{"compound": "LaNbO₄ (lanthanum orthoniobate)", "space_group": "P4̄m2", "method": "DFT-LDA", "remark": "doubtful: it includes the strain energy of another functional's geometry", "heat of formation [eV atom⁻¹]": -3.2}
{"compound": "chair graphane (CH)", "system": "under +3% shear between [112̄0] and [11̄00]", "method": "r2SCAN meta-GGA", "theoretical direct band gap [eV]": 3.834}
{"compound": "ordered GaSbS₁.₅TeSe₀.₅", "system": "ultrathin sheet", "method": "AM05", "remark": "doubtful", "CBM depth below vacuum [eV]": 3.8}
{"compound": "Ga2AlAs3", "space_group": "Imm2", "method": "PBE+D3", "CBM effective mass [mₑ]": 0.05}
{"compound": "CN₃V₄", "space_group": "Cmmm", "method": "r2SCAN meta-GGA", "near-Fermi-level density of states (DOS, window half-width ≈ 0.2 eV) [states/eV per atom]": 0.745}
{"compound": "CN₄Ti₃V₂", "space_group": "R3m", "system": "under 6 GPa pressure", "method": "DFT (PBEsol)", "lattice constant a [angstrom]": 2.928, "unit cell dimension c [angstrom]": 35.86, "ρ [g cm⁻³]": 5.867, "average nearest-neighbor distance [angstrom]": 2.059, "smallest first-neighbour distance of nitrogen [angstrom]": 2.040, "longest N bond length in the first coordination shell [angstrom]": 2.099}
{"compound": "BC₂Ta", "space_group": "P6₃mc", "method": "r²SCAN+rVV10", "CBM effective mass [mₑ]": 0.12}
{"compound": "Ge₂IrNi", "space_group": "P2₁/m", "method": "PET-OMat-S (machine-learned potential)", "min. optical phonon freq. at Γ (imag. as negative) [cm-1]": 74.14}
{"compound": "α-quartz SiO2", "space_group": "P3221", "system": "+3.6% biaxial strain in the (0001) plane, other dimensions held", "method": "DFT (PBE)", "remark": "doubtful", "direction-averaged hole mass m_h (harmonic mean) [mₑ]": 2.822}
{"compound": "ordered Hf₀.₅Zr₀.₅", "space_group": "P6̄m2", "method": "DFT (PBEsol)", "near-Fermi-level density of states (DOS, window half-width ≈ 0.2 eV) [states/eV per atom]": 0.974, "average Fermi velocity [10⁵ m/s]": 3.221}
{"compound": "Ca3Cu2O4Cl2", "space_group": "I4/mmm", "method": "DFT (PBEsol)", "near-Fermi-level density of states (DOS, window half-width ≈ 0.4 eV) [states/eV per atom]": 0.141}
{"compound": "CrO₆W", "space_group": "P4/mmm", "method": "revPBE", "K_0 [GPa]": 211}
{"compound": "ordered In₀.₅Al₁.₅O₃", "space_group": "R3", "method": "revPBE", "theoretical band gap [eV]": 3.6}
{"compound": "NaFeO₂ (sodium ferrite)", "space_group": "C2/m", "system": "(001) in-plane biaxial strain of +2%", "method": "HSE06 hybrid DFT", "maximum site-projected spin moment [μB]": 4.195, "experiment": "unstrained NaFeO2 (β, Pna21): ordered moment 4.2 μB (for Fe, 290 K)"}
{"compound": "CdSnO₃ (cadmium metastannate)", "space_group": "R32", "method": "DFT (PBE)", "average volume per atom [A^3/atom]": 13}
{"compound": "HgNaSb", "space_group": "P6₃/mmc", "method": "DFT (PBE)", "remark": "doubtful: the smearing may have much effect on the result", "speed of sound (shear waves, polycrystal) [km/s]": 1.222, "Debye temperature Θ_D from the average sound velocity [K]": 130.4}